DFT results

r²SCAN gives a Σ = 13 (510)[001] symmetrical tilt grain boundary decorated with titanium in face-centred cubic Al (solute concentration per unit boundary area: 0.82 nm⁻²) (remark: this method missed its lab check) a segregation energy from its most stable site in bulk Al (negative if bound) (most stable site) of -0.16 eV.